hydrogen-terminated silicon (110) with one hydrogen atom on every surface atom, band of the bend of SiH bonded to three Si (4 modes per cell) at the reacting site after the step Si-H* + SiMe3(NMe2) → Si-SiMe3* + HNMe2, lateral cell size 1.3 nm²; r2SCAN+rVV10 (remark: the product may have lower forms); harmonic wavenumber of the band's lowest mode 599 cm-1; harmonic wavenumber of the band's highest mode 660 cm-1
gaseous W(NtBu)⁺, quartet, cation of: (tert-butylimido)tungsten; B2GP-PLYP-D3(BJ)//ωB97X-D3(BJ) (remark: the doublet is spin-contaminated, so the true gap may differ much); electronic energy of the doublet relative to the quartet 0.36 eV
rutile TiO2 with 1 Ti replaced by Al and 1 by Ta in a supercell of 8 formula units, +2% biaxially strained (110) film, most favorable arrangement found, P1 structure, a ≤ b in the ideal rutile setting, single-domain fixed-strain response at 0 K; r2SCAN+rVV10 with PBEsol's Born charges and ε∞ (remark: this method missed its lab check; for one orientation of the dopants; the cell is polar, so this may be a frozen ferroelectric's response; undoped rutile TiO2 comes out much too soft); mean static permittivity 256; static permittivity normal to the film 176; static permittivity along a 201; static permittivity along b 332; static permittivity along c 236
HCHO adsorbed on a bare TiN(100) slab, undissociated, 0.86 molecules/nm²; r2SCAN+rVV10; shortest bond from adsorbate C to surface Ti 2.24 Å; shortest bond from adsorbate O to surface Ti 1.82 Å; largest change in C-O bond length on adsorption 0.229 Å; largest change in C-H bond length on adsorption -0.008 Å
methylated amorphous SiO2 with 2.8 Si-CH3/nm² and 1.4 OH/nm² (model of SiOCH), dicarbonyl(methylcyclopentadienyl)(nitrosyl)molybdenum adsorbed, supercell area 1.45 nm², p_gas = 10 Pa; transition-state theory on r2SCAN+rVV10 (remark: not checked against measurements; one patch of a glass that a learned potential made; the slab may have a lower form); log10 of the equilibrium fractional coverage by the intact molecule, ignoring reactions (250 °C) -7.5
adsorbed Al atom on Al/Hf-terminated HfAl(001) (CrB structure), unreconstructed surface; RPBE (remark: not checked against measurements; uses lower magnetic states in which it wasn't relaxed; this ideal face wouldn't be stable in equilibrium); effective formation energy (against the bulk, stoichiometric crystal at 300 °C) -0.21 eV
a free-standing (001) film of 6 cation layers cut from monoclinic (P21/c) Hf0.5Zr0.5O2, Hf and Zr in alternate planes, 1×2 cell, bare; HSE06 on r2SCAN+rVV10 geometries (remark: not checked against measurements); surface energy (mean of both faces) 1.4 J/m²; energy relative to the bulk monoclinic (P21/c) phase 394.0 meV per cation; energy of the crystal that it was cut from relative to the bulk monoclinic (P21/c) phase 0.1 meV per cation; magnitude of the difference between its faces' vacuum levels 0.01 eV
reaction COF2(g) → CF2(g) + O(g); ωB97M-V//ωB97X-D3(BJ) (remark: not checked against measurements); bond dissociation energy at 0 K 6.74 eV